Simulation summary

formula, case, theory, remark, result
Q³ α-cristobalite SiO2(101) surface (4.9 SiOH nm⁻²), "band of the symmetric C-H stretch of CH3 bonded to Si (3 modes per cell) at the reacting site before the step O-SiMe3* + Sn(NMe2)4 → O-Sn(NMe2)3* + SiMe3(NMe2) (earlier: SiMe3(NMe2) binds at O-H and loses NMe2 as HNMe2), simulation cell of 1.6 nm²", rev-vdW-DF2, -, average length of the stretching bonds 1.103 Å
hydroxylated m-HfO2(-111) with 2.3 terminal and 2.3 bridging OH groups per nm², "band of the Hf-O stretch of OH bonded to two Hf (mixed with the bend of OH bonded to two Hf; one mode per cell) at the reacting site after the step (O)2HfCl2* + H2O → (O)2HfCl(OH)* + HCl (earlier: HfCl4 binds at O-H and loses Cl as HCl, then the grafted group loses Cl as HCl to another O-H), simulation cell of 1.3 nm²", PBEsol, the product may have lower forms, average length of the stretching bonds 2.018 Å
β-Si3N4(0001) covered with NH2 (6.0 nm⁻²) and NH (6.0 nm⁻²), "band of the antisymmetric C-H stretch of CH3 bonded to C (2 modes per cell) at the reacting site after the step N-H* + Ru(EtCp)(dmpd) → N-Ru(EtCp)* + Hdmpd (dmpd = 2,4-dimethylpentadienyl), simulation cell of 1.5 nm²", r2SCAN+rVV10, the product may have lower forms, average length of the stretching bonds 1.094 Å; bond-parallel Cartesian force constant k∥ between the two bonded atoms 29.7 eV/Å²
uncovered GaN(10-10), "band of the Ga-Cl stretch of Cl bonded to Ga (one mode per cell) at the reacting site after the step HfCl4 → HfCl3* + Cl*, simulation cell of 1.0 nm²", PBEsol, the product may have lower forms, average length of the stretching bonds 2.185 Å
uncovered AlN(10-10), "band of the C-H stretch of CH3 bonded to N (the 5th highest in wavenumber of 6 such; one mode per cell) at the reacting site after the step Hf(NMe2)4 → Hf(NMe2)3* + NMe2*, simulation cell of 0.9 nm²", PBEsol, the product may have lower forms, average length of the stretching bonds 1.116 Å
adsorbate-free Mo(110), "band of the antisymmetric C-H stretch of CH3 bonded to Al and Mo (one mode per cell) at the reacting site after the step AlHMe2 → AlMe2* + H*, simulation cell of 1.1 nm²", PBEsol, the product may have lower forms, average length of the stretching bonds 1.104 Å
Cl-passivated Ge(111) surface with one Cl bonded to each top-layer Ge, "band of the Ge-Cl stretch of Cl bonded to Ge (9 modes per cell), simulation cell of 1.2 nm²", rev-vdW-DF2, -, average length of the stretching bonds 2.174 Å
otherwise H-covered Si(001)-2×1, "band of the Si-Cl stretch of Cl bonded to Si (one mode per cell) at the reacting site before the step Cl* + H* → HCl(g) (with both atoms from the first of two neighbouring top atoms that aren't dimerised (SiH-Cl and SiH-H); each site atom also has an outer H), 2.4 nm² cell", PBEsol, -, average length of the stretching bonds 2.078 Å
"zinc-blende ZnS(110) with 1 ML of H2S (one per surface Zn), one-third dissociated into SH and H", "band of the S-H stretch of weakly hydrogen-bonded SH2 bonded to Zn (the highest in wavenumber of 4 such; one mode per cell), simulation cell of 1.2 nm²", r2SCAN+rVV10, -, average length of the stretching bonds 1.360 Å; bond-parallel Cartesian force constant k∥ between the two bonded atoms 21.8 eV/Å²; HB length (H...S) 2.46 Å
bare Ru(0001), "band of the Ru-O stretch of O bonded to C and Ru (2 modes per cell) at the reacting site before the step W(CO)5* → W(CO)4* + CO* (earlier: W(CO)6 dissociates at its bond to CO), 1.0 nm² cell", PBEsol, -, average length of the stretching bonds 2.154 Å
amorphous InGaZnO4 surface model (OH coverage = 6.9 nm⁻²), "band of the antisymmetric C-H stretch of CH3 bonded to Si (the higher in wavenumber of 2 such; 3 modes per cell) at the reacting site after the step O-H* + O-SiMe2(NMe2)* → (O)2SiMe2* + HNMe2 (earlier: SiMe2(NMe2)2 binds at O-H and loses NMe2 as HNMe2), simulation cell of 1.2 nm²", r2SCAN+rVV10, "one small patch, and a learned potential made the glass; the product may have lower forms", average length of the stretching bonds 1.094 Å; bond-parallel Cartesian force constant k∥ between the two bonded atoms 30.2 eV/Å²
"hydroxylated α-Al2O3(0001), with 15.3 bridging OH per nm²", "band of the symmetric Hf-O stretch of O bonded to two Al and Hf (mixed with the skeletal bend at Al bonded to six O; symmetric Al-O stretch of O bonded to two Al and Hf; one mode per cell) at the reacting site after the step O-H* + (O)2HfCl2* → (O)3HfCl* + HCl (earlier: HfCl4 binds at O-H and loses Cl as HCl, then the grafted group loses Cl as HCl to another O-H), 1.4 nm² cell", PBEsol, the product may have lower forms, average length of the stretching bonds 1.912 Å